Crystal & Space group & Case & Functional & Result & experiment \\
\hline
Sr2MgRuO6 & I4/m & - & DFT (PBE) & net magnetic moment μ 0.2 Bohr magnetons per atom & - \\
manganese oxyhydroxide (MnO(OH)) & Cmc2$_1$, orthorhombic & - & r2SCAN+U & enthalpy of formation -1.7 eV atom⁻¹ & MnO(OH) (monoclinic, P21/c): formation enthalpy -577 kJ/mol (298 K) \\
BaZn$_2$Sb$_2$ & P-3m1, trigonal & non-spin-polarized & DFT (r2SCAN) & average volume per atom 29 Å³ per atom & - \\
KZn4SbP2 & R-3m & - & DFT (PBE) & net magnetic moment μ 0.0 Bohr magnetons per atom & - \\
MnVF$_4$ & Cmmm, orthorhombic & - & r2SCAN+rVV10 & average volume per atom 13 Å³ per atom & - \\
Sc2ZrOs2Cd & P4/mmm & - & DFT (r2SCAN) & theoretical bandgap energy 0.0 eV & - \\
perovskite RbVF$_3$ & - & - & r2SCAN+rVV10 & mass per unit volume 4.47 g/cm3; formation energy ΔE$_{cp}$ relative to the most competing phases -29 meV/atom; E$_{coh}$ 4.82 eV atom⁻¹ & - \\
CsMoCl3 & C2/c & - & r2SCAN+U+rVV10 & average volume per atom 30 Å³ per atom & - \\
K3Ag3P2 & R-3m & - & DFT (PBE) & mass per unit volume 3.81 g/cm3; formation energy ΔE$_{cp}$ relative to the most competing phases -50 meV/atom; E$_{coh}$ 2.50 eV atom⁻¹ & - \\
scandium arsenate (ScAsO$_4$) & Cmcm, orthorhombic & - & DFT (r2SCAN) & enthalpy of formation -2.4 eV atom⁻¹ & - \\
Mn5Fe2Se8 & P-42m & - & DFT (r2SCAN) & net magnetic moment μ 1.0 Bohr magnetons per atom & - \\
Na$_6$Ge$_2$O$_7$ & C2/c, monoclinic & - & hybrid DFT (HSE06) & theoretical minimum direct band gap 4.66 eV & - \\
La$_2$Mn$_2$AlGe$_3$ & I-4m2, tetragonal & - & DFT (r2SCAN) & average volume per atom 21 Å³ per atom & - \\
MnNbI$_4$Cl$_2$ & C2, monoclinic & - & r2SCAN+U+rVV10 & average volume per atom 34 Å³ per atom & - \\
Tm$_5$Al$_2$Si & Fmmm, orthorhombic & - & DFT (r2SCAN) & mass per unit volume 8.03 g/cm3; formation energy ΔE$_{cp}$ relative to the most competing phases 41 meV/atom; Fermi-level density of states 0.56 per eV per atom & - \\
Na2Li2TeO5 & C2/m & - & r2SCAN+rVV10 & mass per unit volume 4.01 g/cm3; formation energy ΔE$_{cp}$ relative to the most competing phases 45 meV/atom; E$_{coh}$ 4.03 eV atom⁻¹ & - \\
UPtSi & Pnma & no spin & DFT (r2SCAN) & average volume per atom 18 Å³ per atom & - \\
CuCl4 & P21/c & - & r2SCAN+rVV10 & mass per unit volume 2.88 g/cm3; E$_{coh}$ 2.39 eV atom⁻¹ & - \\
Ti2SiB2 & P63/mmc & - & DFT (r2SCAN) & elastic shear modulus 163 GPa; Young's modulus of elasticity 380 GPa & - \\
niobium oxide dichloride (NbOCl$_2$) & C2, monoclinic & - & DFT (PBE) & theoretical bandgap energy 0.9 eV & - \\
CsSmSn & P4/nmm, tetragonal & - & DFT (r2SCAN) & enthalpy of formation -0.5 eV atom⁻¹ & - \\
Cu$_3$MoCl$_6$ & P31m, trigonal & - & r2SCAN+U+rVV10 & mass per unit volume 3.88 g/cm3; formation energy ΔE$_{cp}$ relative to the most competing phases 71 meV/atom & - \\
La2AuN2Br & Cmmm & - & DFT (r2SCAN) & average volume per atom 21 Å³ per atom & - \\
1T-NbS2 & P-3m1 & - & r2SCAN+rVV10 & average volume per atom 19 Å³ per atom & - \\